Calculated properties

Calculations on Cd2HfPbO6 (I4/m, No. 87) with GGA-PBE yield a volume per atom of 13.7 A^3/atom. With GGA-PBE, we obtain for InGa5P3As3 (P3m1, No. 156) a calculated bandgap energy of 0.46 eV.